monoclinic ZrO2, Au at an interstitial site (Au_i) | DFT-HSE06 (remark: a further charge may be stable; a lower state may be missing; the carriers may be the host's own; a charge may not be stable; this method missed its lab check) | lowest stable charge state: -1 e